Computed values

Compound & Space group & Method & Remark & ω$_{max}$(Γ) [cm-1] \\
\hline
Mo$_{5}$Ir$_{4}$Rh & P4/mmm & PET-OMAD-S (machine-learned potential) & without LO-TO splitting & 247 \\
CoAl3 & P63/mmc & BEEF-vdW & without LO-TO splitting & 392 \\
Nb3C2 & R-3c & PET-OMat-S (machine-learned potential) & without LO-TO splitting & 680 \\
MgAuSb & F$\bar{4}$3m & SevenNet-l3i5 (machine-learned potential) & without LO-TO splitting & 160 \\
Pt$_{2}$PdNi$_{4}$ & R3m & EAM (force field) & without LO-TO splitting & 289 \\
Hf4C2SiGe & P-6m2 & MACE-MPA-0 (machine-learned potential) & without LO-TO splitting & 476 \\
Co$_{2}$PtNi$_{2}$ & C2/m & PBEsol & without LO-TO splitting & 252 \\
Au$_{3}$Ag$_{7}$ & C2/m & PBEsol & without LO-TO splitting & 171 \\
Nb$_{5}$Ru$_{6}$Pd & Immm & PBEsol & without LO-TO splitting & 242 \\
Hf$_{6}$CN$_{2}$ & P$\bar{3}$1m & PBEsol & without LO-TO splitting & 606 \\
WSi3C4 & Cm & PET-OMAD-S (machine-learned potential) & without LO-TO splitting & 790 \\
SrGeSe$_{3}$ & C2/m & PET-MAD-S 1.6 (machine-learned potential) & without LO-TO splitting & 316 \\
Ba3SrCa2 & P4/mmm & PBEsol & without LO-TO splitting & 126 \\
Co$_{4}$Pt$_{5}$Ni & P4/mmm & PBEsol & without LO-TO splitting & 268 \\
Ti$_{2}$Cu$_{3}$Si & P6$_{3}$/mmc & PBEsol & without LO-TO splitting & 410 \\
Ta$_{2}$WB$_{2}$ & P4/mbm & PBEsol & without LO-TO splitting & 607 \\
Mg$_{6}$Pt$_{2}$Ag & P$\bar{3}$m1 & PBEsol & without LO-TO splitting & 317 \\
Sr$_{2}$MnTeO$_{6}$ & I4/m & SevenNet-0 (machine-learned potential) & not the ground state; without LO-TO splitting & 644 \\
MoCo$_{2}$Al & P4/mmm & PET-OMat-S (machine-learned potential) & without LO-TO splitting & 345 \\
Pt4Pd5Zn & Pmmm & PBEsol & without LO-TO splitting & 215 \\
Mn2IrSi & F-43m & SevenNet-l3i5 (machine-learned potential) & without LO-TO splitting & 260 \\
CaSc$_{2}$Pd$_{2}$ & P4/mbm & PBEsol & without LO-TO splitting & 238 \\
FePtCu2 & P4mm & PBEsol & without LO-TO splitting & 263 \\
Y$_{6}$AlTe$_{2}$ & P$\bar{6}$2m & PET-OMat-S (machine-learned potential) & without LO-TO splitting & 297 \\
AgSn$_{2}$Sb & R$\bar{3}$m & PET-OMat-S (machine-learned potential) & without LO-TO splitting & 107 \\
PdCo$_{2}$Ge$_{2}$ & P4/mbm & PBEsol & without LO-TO splitting & 319 \\
ScNi$_{2}$P$_{2}$ & I4/mmm & PBEsol & without LO-TO splitting & 498 \\
RuZn4 & I4/m & PBEsol & without LO-TO splitting & 218 \\
Ca3La2 & R-3m & PBEsol & without LO-TO splitting & 147 \\
MgInVCl$_{6}$ & P312 & PET-OMat-S (machine-learned potential) & without LO-TO splitting & 316 \\
CoPtNi3Al3 & P4mm & PET-OMat-S (machine-learned potential) & without LO-TO splitting & 357 \\
Pd6Au2Ag & C2/m & EAM (force field) & without LO-TO splitting & 185 \\